Computed values

Q: What does r²SCAN on HSE06 geometries give for a vacant nitrogen site complexed with an oxygen substitutional on nitrogen in aluminum nitride (charge +1, spin 1/2, about Cs symmetry, nucleus: Al with 3 N at 1.88 to 1.92 Å, 2.92 Å from the atom with the most spin)?
A: The ²⁷Al quadrupolar coupling constant is 8.46 MHz and the spin density integrated over the atom's Voronoi cell is 0.097 electrons.

Task: estimate the DD-PBE0 on HSE06 geometries result for a nitrogen substitutional on oxygen complexed with a carbon substitutional on aluminum in α-alumina (charge -1, spin 1/2, about C1 symmetry, nucleus: Al with 6 O at 1.75 to 2.13 Å, 3.12 Å from the atom with the most spin) (remark: this charge is never the stable one; the sign means little, as η is near 1).
Answer: ²⁷Al quadrupolar coupling constant -8.15 MHz